Calculated properties

* gas-phase dissociative ionization e⁻ + pyrazine → C4H3N2⁺ (SMILES [c]1cnccn1) + H + 2 e⁻: B2GP-PLYP-D3(BJ)//ωB97X-D3(BJ) (remark: this method's mean absolute error is over its lab check's limit) reaction threshold energy from thermochemistry at 0 K 12.45 eV
* SnCl2 on α-cristobalite SiO2(101) with 4.9 single silanols per nm², intact molecule, surface coverage 0.61 nm^-2: rev-vdW-DF2//r2SCAN+rVV10 (remark: the same calculation in r2SCAN+rVV10 missed its lab check) E_ad (negative values indicate attraction to the surface) -0.96 eV
* periclase (MgO), H_{i}, in the most stable geometry along its diffusion pathway: r2SCAN (remark: not checked against measurements) relaxation volume for q = -1, E_F at the VBM 11.1 Å3, relaxation volume for q = -1, E_F at the CBM 1.3 Å3
* B–C bond cleavage (BC* → B* + C*) on the (0001) face of Ru: harmonic transition-state theory on RPBE//rev-vdW-DF2 log10 of the forward rate coefficient in s⁻¹ at 200 °C 3.3, log10 of the forward rate coefficient in s⁻¹ at 300 °C 5.0, log10 of the forward rate coefficient in s⁻¹ at 400 °C 6.2, log10 of the reverse rate coefficient in s⁻¹ per surface site at 300 °C, for unit coverages of the reacting species 4.1
* appearance of H⁺ from gaseous HNiPr2 under electron impact (co-products: NiPr2 + 2 e⁻), parent molecule: diisopropylamine: CCSD(T)//ωB97X-D3(BJ) reaction threshold energy from thermochemistry at 0 K 17.58 eV
* gas-phase bond fission of GaF2(NH2) yielding GaF(NH2) + F: PBE0-D3(BJ)//ωB97X-D3(BJ) (remark: not checked against measurements) BDE(0 K) 5.24 eV
* gas-phase dissociative ionization e⁻ + Ni(EtCp)H → Ni(EtCp) + H⁺ + 2 e⁻: PBE0-D3(BJ)//ωB97X-D3(BJ) (remark: not checked against measurements) reaction threshold energy from thermochemistry at 0 K 16.52 eV
* gas-phase dissociative ionization e⁻ + GaHMe → GaMe + H⁺ + 2 e⁻: r2SCAN-D4//ωB97X-D3(BJ) (remark: not checked against measurements) reaction threshold energy from thermochemistry at 0 K 15.36 eV
* InGaZnO4 quenched into the amorphous state at 270 K ps⁻¹, O atom (bonded to 2 In and 1 Ga; 3.17 Å from the defect) at an O vacancy holding one H (charge +1; as H on metal; the missing O was bonded to 2 In and 1 Ga; nearest metals Ga at 1.9 Å, In at 2.3 Å, In at 2.6 Å, Zn at 2.8 Å and In at 3.1 Å): r2SCAN (remark: not checked against measurements; a learned potential made the glass; without the cell's charged background, about 0.2 eV higher per unit of positive charge; with the core hole its sign may differ) initial-state O 1s binding energy relative to the average for oxygen in the defect-free film 0.30 eV, O 1s binding energy shift without final-state effects, relative to the same atom in the absence of the defect 0.15 eV
* the gas-phase dissociative electron attachment e⁻ + SnCl2(OMe) → SnCl2 + OCH3⁻: B2GP-PLYP-D3(BJ)//ωB97X-D3(BJ) (remark: not checked against measurements) reaction threshold energy from thermochemistry at 0 K -0.22 eV
* 4H-SiC in P63mc, (v_{Si} + v_{Si}) complex, both defect sites at hexagonal (h) Si positions, net magnetization 6 μB in charge state -2 and 5 μB in charge state -3, with charge state -2 in a metastable structure: DD-r2SCAN (remark: the same atoms are lower as another defect; the spin is unsure; the pair isn't bound at some charges) mass-weighted lattice relaxation ΔQ between the -2 and -3 charge states 0.82 amu^½ Å, ΔR_max between charge states -2 and -3 0.08 Å
* adsorbate-free CoSi2(111) slab with a Si–Co–Si surface trilayer, etch step HBr(g) → Br (on 1 Co and 1 Si) + H (on 1 Co and 1 Si) (HBr breaking its H-Br bond), 1.10 nm² slab cell: rev-vdW-DF2//r2SCAN+rVV10 (remark: not checked against measurements) ΔE‡ relative to the adsorbed state 0.12 eV, transition-state energy vs. reactants at infinite separation -0.11 eV, reverse barrier 1.55 eV